{"formula": "[RuF(OH)(H2O)4]⁺(aq)", "case": "octahedral, spin multiplicity 2", "xc": "ωB97M-V/SMD//B3LYP-D4 with no outer waters", "Wiberg bond order from Ru to F": 0.49, "Wiberg bond order from Ru to hydroxide": 0.74, "lowest Wiberg bond order from Ru to water": 0.26, "highest Wiberg bond order from Ru to water": 0.32}
{"formula": "amorphous InGaZnO4 with a low mass density of 5.24 g cm⁻³", "case": "O atom (bonded to 2 In and 1 Ga; 2.93 Å from the defect) at interstitial H (charge -1; as H on metal; nearest metals Zn at 1.7 Å, Zn at 1.8 Å, Zn at 3.5 Å, Ga at 3.6 Å and In at 3.7 Å)", "xc": "r²SCAN", "remark": "not checked against measurements; a learned potential made the glass; usually not the lowest form at this charge; includes a lasting rearrangement of the glass; without the cell's charged background, about 0.2 eV higher per unit of positive charge; with the core hole its sign may differ", "initial-state O 1s binding-energy shift (relative to its element's mean in the defect-free film) [eV]": -0.03, "initial-state O 1s binding-energy shift (relative to the same atom without the defect) [eV]": -0.21}
{"formula": "amorphous SiC:H dielectric whose H atomic fraction is 42% (represented by Si40C44H60)", "case": "one N2 molecule", "xc": "transition-state theory on r2SCAN on r2SCAN+rVV10 geometries", "remark": "not checked against measurements; the glass is a bond-switching model; uncertain by an order of magnitude or more; a real film may be far more permeable; in some cells the top is approximate, as no saddle converged", "log10 of the permeability in mol/(m s Pa) (dilute gas, 25 °C, median over 5 cells)": -54.0, "log10 of the permeability in mol/(m s Pa) (dilute gas, 200 °C, median over 5 cells)": -39.7, "log10 of the permeability in mol/(m s Pa) (dilute gas, 400 °C, median over 5 cells)": -32.4}
{"formula": "(101)-oriented α-cristobalite SiO2 with a single-silanol surface concentration of 4.9 × 10¹⁴ cm⁻²", "case": "O atom (in a molecule with no bond to the surface; bonded to C; accepting 2 H bonds from O) of intact adsorbed hexafluoroacetylacetone (enol), at a coverage of 0.61/nm²", "xc": "r2SCAN+rVV10", "bond length O-C [Å]": 1.24, "shortest hydrogen-bond length from H to its acceptor (accepted from O) [Å]": 1.64, "height above the adsorbate-free surface's top heavy atom [Å]": 1.3}
{"formula": "polar orthorhombic (Pca21) HfO2 with Mg on 3.12% of the cation sites and compensating vacancies on 1.56% of the O sites", "case": "stress-free, one quasi-random Hf31MgO63 cell, single domain, axis 1 the long one and 3 along the polarization as counted from fluorite", "xc": "GGA-PBEsol", "remark": "not checked against measurements", "piezoelectric constant d33 [pm/V]": -1.7, "piezoelectric constant d31 [pm/V]": -2.5, "piezoelectric constant d32 [pm/V]": -2.1, "piezoelectric constant d15 [pm/V]": -2.7, "piezoelectric constant d24 [pm/V]": 7.6, "piezoelectric constant d33,f of a clamped film (along c) [pm/V]": -3.13}
{"formula": "pair of neutral Mo and Hf atoms in vacuum", "case": "spin treatment: unrestricted, state: lowest found", "xc": "scalar-relativistic Hartree-Fock", "remark": "unlike r2SCAN's", "net number of unpaired spins (0.35 Å apart)": 4, "net number of unpaired spins (1.5 Å apart)": 2, "net number of unpaired spins (1.8 Å apart)": 4, "net number of unpaired spins (2 Å apart)": 4, "net number of unpaired spins (2.2 Å apart)": 4}
{"formula": "wz-GaN with a cation-site Lu concentration of 16.7%", "case": "film orientation (0001), -3% biaxial strain, Ga40Lu8N48 simulation cell, one quasi-random structure", "xc": "r2SCAN+rVV10", "mean Bader charge of Ga [e]": 1.65, "mean Bader charge of Lu [e]": 1.93, "mean Bader charge of N [e]": -1.70}
{"formula": "the aqueous cleavage of the Si-O bond of SiF3-OSi(OSiH3)3 (a cluster model of SiO2) by H3PO4", "case": "3 further explicit waters, etchant at 1 mol/L, associative path", "xc": "ωB97M-V/SMD//B3LYP-D4", "remark": "this method missed its lab check; the change with temperature is unreliable", "Gibbs energy barrier at 80 °C (largest rise from the reactants or any minimum reached first) [kJ/mol]": 59.1, "log10 of the Eyring rate per bond in s⁻¹ (80 °C, 1 mol/L of etchant)": 4.1, "Gibbs energy barrier at 160 °C (largest rise from the reactants or any minimum reached first) [kJ/mol]": 77.0, "log10 of the Eyring rate per bond in s⁻¹ (160 °C, 1 mol/L of etchant)": 3.7}
{"formula": "gaseous MoH(BH2O)F4", "xc": "ωB97X-D3(BJ)", "remark": "a species has a lower, rearranged form", "dipole moment [D]": 2.05}
{"formula": "otherwise H-passivated 4H-SiC(000-1) surface with bilayer-high steps", "case": "reaction C3H8(g) → CH(CH3)2* + H* (dissociative adsorption) at two neighbouring atoms of a step's edge (bare Si and bare Si), slab model with a 2.62 nm² lateral cell", "xc": "RPBE//r2SCAN+rVV10", "remark": "not checked against measurements; a structure isn't fully relaxed; its electronic state is in doubt", "adsorption energy before reaction (negative if bound) [eV]": 0.17, "reaction energy (from the separated reactants to the product) [eV]": -1.39}
{"formula": "the reaction Ti(CH3)Cl3* + H* → TiCl3* + CH4* on Al-terminated γ-TiAl(110)", "xc": "rev-vdW-DF2", "remark": "this method missed its lab check; a much lower path may exist", "activation barrier from the separately adsorbed reactants [eV]": 1.46}
{"formula": "H-covered Si(110) with one adatom bound to each topmost Si", "case": "etch step (*Si)(*SiH)SiCl2 + HCl(g) → (*SiH)SiCl3 + *SiH (HCl breaking the Si-Si back bond; once the site has reacted with 1 HCl), simulation box with 1.25 nm² in-plane area", "xc": "HSE06-D3(BJ)//r2SCAN+rVV10", "remark": "r2SCAN+rVV10 missed its lab check on barriers", "activation barrier (from the adsorbed state) [eV]": 1.78, "transition-state energy (relative to the separated reactants) [eV]": 1.52, "reverse barrier [eV]": 3.30}
{"formula": "cubic Li2AuGa", "sg": "F-43m", "xc": "GGA-PBEsol", "remark": "not checked against measurements", "ballistic conductance per area (across the (001) plane) [×10¹⁵ S/m²]": 0.860, "ballistic conductance per area (across the (110) plane) [×10¹⁵ S/m²]": 0.835, "ballistic conductance per area (across the (111) plane) [×10¹⁵ S/m²]": 0.849, "ballistic conductance per area (mean over all planes) [×10¹⁵ S/m²]": 0.847}
{"formula": "TiFCl2 → TiFCl + Cl (gas phase)", "xc": "CCSD(T)//ωB97X-D3(BJ)", "remark": "not checked against measurements", "bond dissociation energy at 0 K [eV]": 4.78}
{"formula": "cubic In4AsP3", "sg": "P-43m", "case": "W interstitial defect (W_i), chemically ordered alloy", "xc": "DD-RSH-CAM", "remark": "a lower state may be missing; a charge may not be stable; a further charge may be stable; this method missed its lab check", "highest stable charge [e]": 4}
{"formula": "monoclinic hafnium dioxide", "sg": "P21/c", "case": "Hf vacancy (V_Hf), μ_tot(q = -1) = 1 μB, μ_tot(q = -2) = 0 μB, q = -1 in a metastable atomic configuration", "xc": "HSE", "remark": "one charge is never the lowest (negative U); such energies were too low in their lab check", "vertical emission energy if radiative (electron capture at charge -1) [eV]": 2.07, "vertical photoionization energy (electron release from charge -2) [eV]": 5.21}
{"formula": "S substituting for Sc at the Σ5 (310)[001] symmetric tilt grain boundary in L12 Al3Sc", "case": "0.95 solute atoms per nm²", "xc": "LAK + Landauer transport", "remark": "the same calculation in r2SCAN missed its lab check on pure metals' clean boundaries; may not be converged", "specific resistance added to the clean boundary's [fΩ m²]": 0.27, "specific resistance [fΩ m²]": 2.08, "mean electron reflection probability [%]": 54.6, "Landauer conductance per area [×10¹⁵ S/m²]": 0.2624}
{"formula": "gas-phase reaction e + RuOCl → RuCl + O⁺ + 2e", "xc": "ωB97M-V//ωB97X-D3(BJ)", "remark": "not checked against measurements; a ground state's spin is unsure", "thermochemical threshold energy at 0 K [eV]": 18.16}
{"formula": "indium zinc oxide (amorphous, 1 In per 1 Zn)", "case": "H atom (neighbours Zn at 1.70 Å (which has 3 O), In at 2.15 Å (5 O), In at 2.24 Å (5 O); nearest O at 2.68 and 2.70 Å) at an O vacancy holding two H (charge +2; as one H on metal and a hydroxyl; the missing O was bonded to 3 In and 1 Zn; nearest metals Zn at 1.9 Å, In at 2.2 Å, In at 2.2 Å, In at 2.7 Å and Zn at 3.3 Å)", "xc": "r²SCAN", "remark": "such values missed their lab check, which had only other elements; a learned potential made the glass; the structure isn't a minimum in HSE06", "quadrupole coupling C_Q of ²H [MHz]": 0.037, "field-gradient asymmetry η": 0.52}
{"formula": "C2H4* dissociation to CH2CH* + H* at the (10-11) surface of ruthenium", "xc": "harmonic transition-state theory on optB88-vdW//rev-vdW-DF2", "remark": "the same calculation in rev-vdW-DF2 missed its lab check on barriers", "log10 of the forward rate constant in s⁻¹ (200 °C)": 9.8, "log10 of the forward rate constant in s⁻¹ (300 °C)": 10.3, "log10 of the forward rate constant in s⁻¹ (400 °C)": 10.7, "log10 of the backward rate constant in s⁻¹ (300 °C, per site at unit coverages)": 7.4, "log10 of the reaction probability per collision from the gas (300 °C)": 0.0}
{"formula": "wurtzite GaN", "sg": "P63mc", "case": "Sb on Ga's site, net spin 0 μB at charge +2 and 1 μB at charge +1", "xc": "DD-r2SCAN + one-dimensional multiphonon theory with HSE06 coupling", "remark": "from an extrapolated curve; near or past the s-wave limit, so it only shows fast capture; such values missed their lab check badly, and real capture can be far faster", "direct multiphonon capture cross-section at 300 K (electron capture at charge +2) [cm²]": 7.9e-12}
{"formula": "intermediate of the gas-phase ligand exchange Sc(MeCp)3 + AlH3 → ScH(MeCp)2 + AlH2(MeCp)", "case": "S = 0, new bonds formed and old bonds not yet broken", "xc": "r2SCAN-D4//ωB97X-D3(BJ)", "remark": "not checked against measurements", "enthalpy at 298 K relative to the separated reactants [kJ/mol]": -142.0}
{"formula": "an isolated pair of neutral Rh and Pd atoms", "case": "lowest electronic state found, head-on collision, by centre-of-mass energy", "xc": "scalar-relativistic LDA", "remark": "not checked against measurements", "distance of closest approach (at 1 eV) [Å]": 1.776, "distance of closest approach (at 3 eV) [Å]": 1.711, "distance of closest approach (at 10 eV) [Å]": 1.575, "distance of closest approach (at 30 eV) [Å]": 1.387, "distance of closest approach (at 100 eV) [Å]": 1.144, "distance of closest approach (at 300 eV) [Å]": 0.917}
{"formula": "solid Ti(C5H10NO2)4 (C5H10NO2 has SMILES CCN(CC)C(=O)[O-])", "case": "P21/c molecular crystal, primitive cell of 4 formula units, disorder represented by an ordered model", "xc": "r2SCAN-D4//rev-vdW-DF2", "remark": "the same calculation in rev-vdW-DF2 missed its lab check on differences between like compounds; a free molecule wasn't fully relaxed", "static sublimation energy (no vibrations) [kJ/mol]": 184.6, "sublimation enthalpy at 298 K (estimated as the static energy minus 2RT) [kJ/mol]": 179.7, "D4 dispersion part of the static sublimation energy [kJ/mol]": 106.4}
{"formula": "bare Ru(0001) versus amorphous SiO2 with 4.1 OH per nm²", "case": "initial uptake of tricarbonyl(trimethylenemethane)ruthenium after the inhibitor iodoethane (100 Pa; a full layer wherever it stays), precursor at 10 Pa", "xc": "transition-state theory on rev-vdW-DF2//r2SCAN+rVV10 (no better than guessing on published processes)", "remark": "this method missed its lab check on sticking probabilities; first steps on ideal surfaces, not a film's selectivity; one patch of a glass that a learned potential made; the reference surface relaxed to a lower form; the slab has a lower form; this approach missed its lab check on selectivity; uptake on Ru(0001) is rough", "log10 of the uptake rate on Ru(0001) over that on SiO2 (150 °C)": -5.0}
{"formula": "germanium (space group Fd-3m) substitutionally doped with boron to 2.0×10²⁰ atoms/cm³ (0.463 atomic percent)", "case": "periodic arrangement of neutral dopant atoms, cell size and shape as in the undoped r2SCAN bulk", "xc": "r²SCAN", "mean linear lattice strain if the cell were freed [%]": -0.151, "linear lattice strain per dopant density [Å³]": -7.47}
{"formula": "amorphous Si3N4 with 4.3 NH2 and 4.3 NH per nm²", "case": "C atom (in C6H10; bonded to 3 H and C; one of 2 alike) of reacted 3-hexyne (inserted into a surface Si-N bond), coverage 0.86 per nm²", "xc": "PBEsol ΔSCF on r2SCAN+rVV10 geometries", "remark": "its lab check passed, but had no case like this; one small patch, and a learned potential made the glass; the surface is metastable, as it has a lower form; other products may be lower", "core-level C 1s binding energy (from the vacuum level of the adsorbate-free surface, calibrated to one measured line) [eV]": 288.92}
{"formula": "Al-substituted β-Ga2O3 (C2/m, Al on Ga sites, Al/(Al+Ga) = 4.17 at.%, 1.6×10²¹ cm⁻³)", "case": "periodic neutral impurity centers of C1h symmetry, 6 O in the first coordination shell, pristine r2SCAN lattice vectors, non-SOC calculation", "xc": "r²SCAN", "remark": "not checked against measurements; another form is close in energy, and other methods may prefer it", "number of free carriers per dopant in the host's bands": 0.00}
{"formula": "O vacancy decorated with 2 F atoms near the amorphous HfO2/amorphous In3GaZn2O8 interface", "case": "a-HfO2 side of interface 1, d = 0.1 Å", "xc": "HSE", "remark": "one site in one model; a lower structure may be missing; not checked against measurements", "binding energy (positive if bound) relative to 2 separate atoms of interstitial F 5.7 Å into the amorphous HfO2 (Fermi level at the VBM of amorphous In3GaZn2O8) [eV]": -1.70, "binding energy (positive if bound) relative to 2 separate atoms of interstitial F 5.7 Å into the amorphous HfO2 (Fermi level at mid-gap of amorphous In3GaZn2O8) [eV]": 0.34, "binding energy (positive if bound) relative to 2 separate atoms of interstitial F 5.7 Å into the amorphous HfO2 (Fermi level at the CBM of amorphous In3GaZn2O8) [eV]": 0.34}
{"formula": "aqueous cleavage of the Ge-Si bond of GeH-Si at a corner of a ten-atom cage cut from silicon and capped with H, as on a (111) face, with Si elsewhere (a cluster model of SiGe) by water", "case": "3 additional explicit water molecules, pure water, direct pathway without an adduct", "xc": "LC-ωPBE-D3(BJ)/SMD//B3LYP-D4", "remark": "this method missed its lab check", "Gibbs energy of the reactant complex relative to the separated reactants (25 °C) [kJ/mol]": 18.7, "Gibbs energy of the first transition state relative to the separated reactants (Ge-O forms and Ge-Si breaks, 25 °C) [kJ/mol]": 212.9, "Gibbs energy of the intermediate relative to the separated reactants (with the bond broken and a new group on the center, 25 °C) [kJ/mol]": 192.1, "Gibbs energy of the product complex relative to the separated reactants (25 °C) [kJ/mol]": 56.4}
{"formula": "regular C-C bond with added 2 F near the interface of SiO2 on the polar faces of 4H-SiC (model 4)", "case": "in the 4H-SiC, 1.1 Å away from interface 1 with SiO2, Si face (0001)", "xc": "HISS", "remark": "one site in one model; shallow levels aren't counted; the passivant doesn't stay bonded at the defect; the defect moves or rebonds away from this site", "stable charge with the Fermi level at the VBM of 4H-SiC [e]": 2, "stable charge with the Fermi level at the CBM of 4H-SiC [e]": -2}
{"formula": "gaseous Sn(iPr)(NMe2)", "case": "name: (dimethylamido)(isopropyl)tin", "xc": "ωB97M-V//ωB97X-D3(BJ)", "ground-state spin multiplicity": 1}